Compound	Symmetry	Theory	ΔHf [eV per atom]
orthorhombic Li2MgPdO3	Pmmm	r2SCAN	-1.84
Si5H3Cl	P3	HSE06+D3	-0.12